* Mn₂WF₇ (space group #12): r2SCAN+U mean atomic volume 16 A^3/atom
* LaFeZn₄ (space group #194): r2SCAN mean atomic volume 18 A^3/atom